DFT results

When the band of the symmetric N-C stretch of CH3 bonded to N (3 modes per cell) at the reacting site after the step O-SiMe3* + Sn(NMe2)4 → O-Sn(NMe2)3* + SiMe3(NMe2) (earlier: SiMe3(NMe2) binds at O-H and loses NMe2 as HNMe2) on (101)-oriented alpha-cristobalite SiO₂ with 4.9 Q3 Si-OH surface sites per nm² (1.6 nm² cell) is calculated with PBEsol (remark: the product may have lower forms), the d_avg of the bonds involved in the stretching mode is 1.459 Å.